Computed values

We ran PBEsol+D3(BJ) on a (11-20) film of CsMgCl3 (about 7 Å thick (on the ordered crystal's own axes), with H for the outermost Cl) and found that its ionization potential is 5.34 eV.